PdAgZn4 (space group C2/m)
functional: r2SCAN meta-GGA
number of electrons in occupied 4d states per Pd atom: 9.6
barycentre of the filled part of the Pd 4d band referenced to the Fermi energy: -3.31 eV
number of electrons in occupied 4d states per Ag atom: 9.9
barycentre of the filled part of the Ag 4d band referenced to the Fermi energy: -5.49 eV
number of electrons in occupied 3d states per Zn atom: 10
barycentre of the filled part of the Zn 3d band referenced to the Fermi energy: -7.76 eV

Mn$_4$VZr (space group #160)
functional: r2SCAN meta-GGA
N(E$_F$): 0.76 per eV per atom

Ag$_4$Au$_3$Pt (space group #12)
functional: r2SCAN meta-GGA
plasma energy ħω_p: 7.00 eV
r.m.s. Fermi speed: 10.4 ×10⁵ m/s
electrical resistivity times electron MFP: 10.9 ×10⁻¹⁶ Ω m²
lowest Drude plasma frequency: 6.63 eV
ω$_p$,max: 7.39 eV
product of bulk resistivity and mean free path (ρ$_{0λ}$) along the optimal axis: 10.2 ×10⁻¹⁶ Ω m²

AuCaGa$_4$ (space group #63)
functional: r2SCAN meta-GGA
mean Bader atomic volume of calcium: 13.7 Å3
mean Bader atomic volume of gold: 24.6 Å3
mean Bader atomic volume of gallium: 19.2 Å3